Computed values

We ran r2SCAN+rVV10 on Mo(CO)6 on the Si(100)-(2×1):H surface, one H on every dimer atom (coverage 0.85 per nm², intact) and found that its shortest nonbonded distance from adsorbate Mo to surface H is 3.54 Å.

When MoO2Cl2 on H-terminated diamond(100)-(2×1), one H per dimer atom (coverage 0.99 per nm², intact) is calculated with r2SCAN+rVV10, the shortest nonbonded distance from adsorbate Mo to surface H is 3.14 Å, the largest change in Mo-O bond length on adsorption is 0.003 Å and the largest change in Mo-Cl bond length on adsorption is 0.003 Å.